First-principles data

[DFT (r2SCAN)] P solute atom in the Σ9 (221)/[1-10] symmetric tilt GB of face-centred cubic Ir, on the most open Ir site of the GB, 1 solute/0.89 nm² (remark: this method missed its lab check): E_seg vs. substitutional solute in bulk Ir (E_seg < 0: segregation favored) = -1.38 eV